DFT results

According to r²SCAN+rVV10//rev-vdW-DF2, the reaction Cu(dmap)2* → Cu(CH3N(CH3)CH2C(CH3)O)(dmap)* + H* on Al-terminated θ-CuAl2(001) precovered with 5.5 CH3 per nm² (1.83 nm² cell, dmap: 1-dimethylamino-2-propoxide) (remark: the same calculation in rev-vdW-DF2 missed its lab check on clean surfaces' barriers; the surface itself rearranges; the layer rearranges into a higher form than its reference, and a lower one may exist; it binds differently on the clean surface) has a ΔETS relative to the clean surface (gas-phase reference for both) of 1.32 eV.